First-principles data

Q: What does transition-state theory on optB88-vdW//r2SCAN+rVV10 give for the reaction O-H* + Hf(NEtMe)4 → O-Hf(NEtMe)3* + HNEtMe (Hf(NEtMe)4 = tetrakis(ethylmethylamido)hafnium) on hydroxylated monoclinic HfO2(-111) surface with 2.3 terminal and 2.3 bridging OH groups per nm² (1.31 nm² supercell, gas pressure 10 Pa) (remark: r2SCAN+rVV10 missed its lab check on sticking probabilities)?
A: The Arrhenius activation energy of the surface reaction starting from the adsorbed state at 250 °C is 0.16 eV, the lg(k/s⁻¹) for the reaction starting from the adsorbed state, 250 °C is 10.7, the log10(k_rev/s⁻¹) at 250 °C is 4.5 and the base-10 logarithm of the reactive sticking coefficient, 250 °C is 0.0.

Q: What does optB88-vdW//r2SCAN+rVV10 give for the reaction Mo(CO)6 → Mo(CO)5* + CO* at a full inhibitor layer of ethanethiol (bound by EtSH → C2H5S* + ½ H2; 5.0 per nm²) on clean TiN(100) surface (supercell area of 1.78 nm²) (remark: not checked against measurements)?
A: The transition-state energy relative to the separated reactants is 1.68 eV, the change in transition-state energy due to the inhibitor (inhibited − uninhibited, most favorable site on each) is 2.50 eV and the ΔE_rxn (separated reactants → adsorbed products) is 0.42 eV.

Task: estimate the rev-vdW-DF2//r2SCAN+rVV10 result for the reaction C4H9S* → C4H8 + SH* at a full inhibitor layer of butanethiol (bound by BuSH → C4H9S* + ½ H2; 5.6 per nm²) on clean copper (110) surface (supercell area of 1.08 nm²) (remark: r2SCAN+rVV10 missed its lab check on layers' densities and losses; other bonds change too).
Answer: ΔE‡ 1.61 eV

Task: estimate the ωB97M-V//r2SCAN+rVV10 result for tricarbonyl(trimethylenemethane)ruthenium adsorbed on a full inhibitor layer of phenylphosphonic acid (bound by PhPO3H2 + OH* → PC6H6O3* + H2O; 3.4 per nm²), less one molecule per cell, on amorphous SiO2 surface with an OH density of 4.1 nm⁻² (supercell area of 1.45 nm²) (remark: not checked against measurements; one patch of a glass that a learned potential made; the slab has a lower form).
Answer: adsorption energy of the intact molecule, negative when bound -0.88 eV

Q: What does transition-state theory on optB88-vdW//r2SCAN+rVV10 give for H2 adsorbed on a full inhibitor layer of C6H6 (bound by C6H6 → C6H5* + ½ H2; 2.7 per nm²) on clean tungsten (110) surface (supercell area of 1.48 nm²) (remark: r2SCAN+rVV10 missed its lab check on layers' densities and losses)?
A: The 150 °C rate constant for desorption as the intact molecule, as log10(k/s⁻¹) is 12.9, the 250 °C rate constant for desorption as the intact molecule, as log10(k/s⁻¹) is 13.0, the 350 °C rate constant for desorption as the intact molecule, as log10(k/s⁻¹) is 13.0 and the 450 °C rate constant for desorption as the intact molecule, as log10(k/s⁻¹) is 12.9.

Q: What does r2SCAN+rVV10 give for the reaction MeSO3H → CH3O3S* + H* (by C-H scission; MeSO3H = methanesulfonic acid) on clean ruthenium (0001) surface (supercell area of 1.01 nm²) (remark: this method missed its lab check on barriers)?
A: The transition-state energy relative to the separated reactants is -0.56 eV.